1. Ir(111), with a quarter layer of O in fcc hollows (2×2), C atom (in CO; bonded to O, and to O of the surface) of reacted Cr(CO)6 (split into C4CrO4 (on Ir), CO2 (with O from the slab, with no bond to the surface) and CO (on Ir)), coverage 0.98 per nm²: r2SCAN on r2SCAN+rVV10 geometries (remark: other products may be lower) ground-state Bader charge of C 2.23 e, final-state partial charge on C from Bader analysis, including the charge of the core hole 0.94 e, core-hole-induced increase in the adsorbate's Bader electron count (overestimates CT) 1.59